Calculated properties

ZnIn2Se4 (zinc indium selenide) [#141], Ga replacing Zn, substituted fraction x = 1/4 | optB88-vdW (remark: doubtful: it includes the strain energy of another functional's geometry) | substitution energy E_sub 0.47 eV
FeAlGe [#107], Sn replacing Ge, substituted fraction x = 1/9 | DFT (r2SCAN) | substitution energy E_sub 0.97 eV
L12 Pt3In [#221], Ge replacing In, substituted fraction x = 1/8 | DFT (PBEsol) | substitution energy E_sub 0.30 eV
Pt9ZnIn2 [P4/mmm], Ga substituting for In, 1 in 4 | hybrid DFT (HSE06) | substitution energy E_sub -0.17 eV
Fr3Cu3As2 [R-3m], C substituting for As, 1 in 8 | r2SCAN+D3(BJ) | substitution energy E_sub 3.68 eV
TaNb3C4 [#221], vanadium replacing Ta, substituted fraction x = 1/4 | DFT (PBEsol) (remark: doubtful) | substitution energy E_sub 0.74 eV
orthorhombic lead zirconate, Ge replacing Pb (8-fold site), substituted fraction x = 1/8 | DFT (LDA) (remark: doubtful: it includes the strain energy of another functional's geometry) | substitution energy E_sub 0.24 eV
Ta10Ge5Si [F222], Zr substituting for Ta (4-fold site), 1 in 20 | r2SCAN+D3(BJ) | substitution energy E_sub -0.29 eV
Ta2WMoS8 [#156], Sb replacing Ta (site 1 of 2), substituted fraction x = 1/6 | optB86b-vdW (remark: doubtful: it includes the strain energy of another functional's geometry) | substitution energy E_sub 4.84 eV
Ga6P5As [#157], Sn replacing P (site 2 of 2), substituted fraction x = 1/15 | hybrid DFT (HSE06) | substitution energy E_sub 2.66 eV
SrNi3Al2 [P6/mmm], Zn substituting for Al, 1 in 12 | DFT (PBEsol) | substitution energy E_sub 0.60 eV
YScIn2N4 [#12], Hf replacing Sc, substituted fraction x = 1/4 | hybrid DFT (HSE06) | substitution energy E_sub 0.70 eV